First-principles data

Q: What does transition-state theory with Eckart tunneling on ωB97M-V//ωB97X-D3(BJ) give for the gas-phase protolysis Ni(CH2CHCH2)Cp + CH3CH(CH3)OH → Ni(CH3CH(CH3)O)Cp + CH3CHCH2 (remark: this method missed its lab check on rates; needs a change of spin, so may be far slower; another path, which needs no crossing of spins, may set the rate)?
A: The log10 of the per-collision reaction efficiency for the triplet channel at 100 °C in the high-pressure limit is -12.8, the log10 of the per-collision reaction efficiency for the triplet channel at 200 °C in the high-pressure limit is -11.3, the log10 of the per-collision reaction efficiency for the triplet channel at 300 °C in the high-pressure limit is -10.3 and the log10 of the per-collision reaction efficiency for the triplet channel at 400 °C in the high-pressure limit is -9.6.

Q: What does transition-state theory with Eckart tunneling on ωB97M-V//ωB97X-D3(BJ) give for the gas-phase protolysis Mo(CH2CHCH2)Cp(CO)2 + (CH3)3CNH2 → Mo((CH3)3CNH)Cp(CO)2 + CH3CHCH2 (remark: this method missed its lab check on rates)?
A: The log10 P_rxn (per collision, T = 100 °C, high-pressure limit) is -24.5, the log10 P_rxn (per collision, T = 200 °C, high-pressure limit) is -20.7, the log10 P_rxn (per collision, T = 300 °C, high-pressure limit) is -18.2 and the log10 P_rxn (per collision, T = 400 °C, high-pressure limit) is -16.4.

Q: What does transition-state theory with Eckart tunneling on ωB97M-V//ωB97X-D3(BJ) give for the protonolysis reaction Ta(NH2)3I2(g) + NH3(g) → Ta(NH2)4I(g) + HI(g) (remark: this method missed its lab check on rates)?
A: The log10 P_rxn (per collision, T = 100 °C, high-pressure limit) is -9.0, the log10 P_rxn (per collision, T = 200 °C, high-pressure limit) is -8.0, the log10 P_rxn (per collision, T = 300 °C, high-pressure limit) is -7.4 and the log10 P_rxn (per collision, T = 400 °C, high-pressure limit) is -6.9.

Task: estimate the transition-state theory with Eckart tunneling on ωB97M-V//ωB97X-D3(BJ) result for Rh(Me-amd)(CO) + HF → RhH(Me-amd)F(CO) (oxidative addition, gas phase) (Me-amd: N,N'-dimethylacetamidinate) (remark: this method missed its lab check on rates; may be far slower at low pressure).
Answer: log10 P_rxn (per collision, T = 100 °C, high-pressure limit) -5.9, log10 P_rxn (per collision, T = 200 °C, high-pressure limit) -5.5, log10 P_rxn (per collision, T = 300 °C, high-pressure limit) -5.3 and log10 P_rxn (per collision, T = 400 °C, high-pressure limit) -5.1

Task: estimate the transition-state theory with Eckart tunneling on ωB97M-V//ωB97X-D3(BJ) result for the gas-phase protolysis NiCp(NO) + HI → NiI(NO) + CpH (remark: this method missed its lab check on rates; spin-contaminated).
Answer: log10 P_rxn (per collision, T = 100 °C, high-pressure limit) -14.0, log10 P_rxn (per collision, T = 200 °C, high-pressure limit) -11.6, log10 P_rxn (per collision, T = 300 °C, high-pressure limit) -10.0 and log10 P_rxn (per collision, T = 400 °C, high-pressure limit) -8.8

Task: estimate the transition-state theory with Eckart tunneling on ωB97M-V//ωB97X-D3(BJ) result for the gas-phase ligand exchange W((CH3)3CN)2(N(CH3)2)2 + Si2H6 → WH((CH3)3CN)2(N(CH3)2) + CH3N(CH3)SiH2SiH3 (remark: not checked against measurements).
Answer: log10 P_rxn (per collision, T = 100 °C, high-pressure limit) -13.4, log10 P_rxn (per collision, T = 200 °C, high-pressure limit) -12.1, log10 P_rxn (per collision, T = 300 °C, high-pressure limit) -11.2 and log10 P_rxn (per collision, T = 400 °C, high-pressure limit) -10.6

Task: estimate the transition-state theory with Eckart tunneling on ωB97M-V//ωB97X-D3(BJ) result for the gas-phase reaction Mo(N(CH3)2)4 + Si(NH2)4 → Mo(NHSi(NH2)3)(N(CH3)2)3 + HN(CH3)2 (second reactant: a molecular model of an amino group; surface modeled: silicon nitride) (remark: not checked against measurements; another of the model's groups binds in the highest saddle, which may lie too low).
Answer: log10 P_rxn (per collision, T = 100 °C, high-pressure limit) -10.6, log10 P_rxn (per collision, T = 200 °C, high-pressure limit) -9.8, log10 P_rxn (per collision, T = 300 °C, high-pressure limit) -9.3 and log10 P_rxn (per collision, T = 400 °C, high-pressure limit) -8.8

Task: estimate the transition-state theory with Eckart tunneling on ωB97M-V//ωB97X-D3(BJ) result for the gas-phase protolysis SiBr2F2 + HF → SiBrF3 + HBr (remark: this method missed its lab check on rates).
Answer: log10 P_rxn (per collision, T = 100 °C, high-pressure limit) -18.4, log10 P_rxn (per collision, T = 200 °C, high-pressure limit) -15.4, log10 P_rxn (per collision, T = 300 °C, high-pressure limit) -13.4 and log10 P_rxn (per collision, T = 400 °C, high-pressure limit) -11.9